LC-ωPBE predicts that an N DB with three Ga back bonds near the Si3N4/(1-100) GaN interface (1.0 Å into the GaN from interface 2, total charge 0, reaction: N• + H2 → N-H + H) (remark: one path at one site in one model; a doubtful saddle; no saddle lies above both ends; more than one step, with one saddle converged; not checked against measurements) has an ETS − E(DB⁰) − E(H2, gas) of 1.09 eV.